{"compound": "monoclinic hafnia", "space_group": "P21/c, #14", "system": "Hg_Hf, total magnetization (μB): 1 for q = -3, 0 for q = -4, metastable minimum for q = -4", "method": "HSE", "remark": "one charge is never the lowest (negative U); one vibration describes it poorly; such barriers missed their lab check, and real ones can be far lower", "classical thermal barrier for electron capture from the 1D configuration-coordinate model, starting charge state -3 [eV]": 0.50, "Marcus barrier for electron capture in charge state -3 [eV]": 0.14}
{"compound": "zinc blende indium(III) phosphide", "system": "Ga_P, overall spin moment 2 μB when the defect charge is 0, 1 μB when it is -1", "method": "r²SCAN", "remark": "the spin is unsure; from an extrapolated curve; such barriers missed their lab check, and real ones can be far lower", "classical thermal barrier for electron capture from the 1D configuration-coordinate model, starting charge state 0 [eV]": 0.07, "classical h⁺ capture barrier (CCD curve crossing, q_initial = -1) [eV]": 0.22}
{"compound": "monoclinic IGZO", "space_group": "P2/m, #10", "system": "H_i-O_i pair, ordered cations, spin moment of 1 μB in the 0 charge state and 0 μB in the -1 charge state", "method": "HISS", "remark": "one charge is never the lowest (negative U); the carrier changes its orbital on the way; one vibration describes it poorly; from an extrapolated curve; such barriers missed their lab check, and real ones can be far lower", "classical h⁺ capture barrier (CCD curve crossing, q_initial = -1) [eV]": 0.07}
{"compound": "beta-silicon nitride", "space_group": "P63/m, #176", "system": "Ge_N, N site with 3 Si ligands, mean bond length 1.74 Å, net spin moment 1 μB when the charge is -2 and 0 μB when it is -3", "method": "r²SCAN", "remark": "it has rearranged away from the named sites; one charge is never the lowest (negative U); such barriers missed their lab check, and real ones can be far lower", "classical thermal barrier for electron capture from the 1D configuration-coordinate model, starting charge state -2 [eV]": 0.20, "Marcus barrier for electron capture in charge state -2 [eV]": 0.19, "Marcus barrier for hole capture in charge state -3 [eV]": 1.45}
{"compound": "diamond cubic silicon", "space_group": "Fd-3m, #227", "system": "Y_i, overall spin moment 2 μB when the defect charge is +1, 3 μB when it is 0", "method": "HISS", "remark": "the spin is unsure; from an extrapolated curve; such barriers missed their lab check, and real ones can be far lower", "classical thermal barrier for electron capture from the 1D configuration-coordinate model, starting charge state +1 [eV]": 0.16}
{"compound": "4H-silicon carbide", "system": "V_C-V_C pair, C_h–C_k site pair, M(q = +3) = 1 μ_B, M(q = +2) = 0 μ_B", "method": "HSE", "remark": "the pair isn't bound at some charges; one vibration describes it poorly; such barriers missed their lab check, and real ones can be far lower", "classical h⁺ capture barrier (CCD curve crossing, q_initial = +2) [eV]": 0.02, "Marcus barrier for hole capture in charge state +2 [eV]": 0.01}
{"compound": "low quartz (silicon dioxide)", "system": "As_Si-V_O pair, total magnetization (μB): 0 for q = +1, 1 for q = 0, metastable minimum for q = 0", "method": "DD-r2SCAN", "remark": "one vibration describes it poorly; from an extrapolated curve; such barriers missed their lab check, and real ones can be far lower", "classical thermal barrier for electron capture from the 1D configuration-coordinate model, starting charge state +1 [eV]": 0.03, "Marcus barrier for electron capture in charge state +1 [eV]": 0.00}
{"compound": "alpha-gallium(III) nitride", "system": "K_Ga, overall spin moment 1 μB when the defect charge is +1, 2 μB when it is 0", "method": "HSE", "remark": "the spin is unsure; may be a broken-symmetry spin state; the carrier changes its orbital on the way; from an extrapolated curve; such barriers missed their lab check, and real ones can be far lower", "classical h⁺ capture barrier (CCD curve crossing, q_initial = 0) [eV]": 0.01}